First-principles data

AlH3(N(CH3)3) adsorbed on Rh(111) precovered with 2.5 Me-amd per nm², 1.57 nm² cell, Me-amd: N,N'-dimethylacetamidinate
functional: rev-vdW-DF2
remark: it may split as it lands
shortest bond from adsorbate Al to surface Rh: 2.39 Å
shortest bond from adsorbate H to surface Rh: 1.64 Å
Al-N bond length within the adsorbate: 2.04 Å
longest C-N bond length within the adsorbate: 1.49 Å
longest Al-H bond length within the adsorbate: 1.84 Å